DFT results

Ca4MnF10 (space group R-3m) was studied in r2SCAN+U, where its nearest-neighbour bond length d(Mn–F) equals 2.19 Å and its nearest-neighbour bond length d(Ca–F) equals 2.32 Å.